Within ωB97X-D3(BJ), gaseous CF2=CH⁺ (triplet, cation of: 2,2-difluorovinyl radical) (remark: a ground state's spin is unsure) is found to have a Hirshfeld charge of the CH group of 0.41 e, a Hirshfeld charge on the C atom not bonded to H of 0.37 e, a partial charge per F atom (Hirshfeld) of 0.11 e, a Hirshfeld spin density on the CH group of 1.49, a Hirshfeld N_α − N_β for the C atom bearing no H of 0.32 and a Hirshfeld spin population ρ_spin of each F of 0.11.